SrAu2Ga2 in Cmme, Al substituting for Ga (5-fold site), 1 in 12 | r2SCAN meta-GGA | density of states within about 0.4 eV of the Fermi level: 0.397 states/eV per atom
Co$_4$MnNi$_4$ in I4/mmm, (100) facet, 3.7 Å thick | r2SCAN meta-GGA (remark: doubtful) | net magnetic moment: 1.66 μB/atom